First-principles data

zinc-blende SiGe (F-43m), Mn on Si's site, an ordered alloy, charge +1, spin 1, about Td symmetry, nucleus: Mn with 4 Ge at 2.51 Å, part of the defect and with the most spin
functional: HSE06
remark: transition-metal guests' couplings missed their lab check; may be spin-contaminated; the orbital term is left out, and may be large
⁵⁵Mn isotropic hyperfine coupling constant: -65.0 MHz
dipolar part T of the ⁵⁵Mn hyperfine interaction (A∥ = a_iso + 2T): 0.00 MHz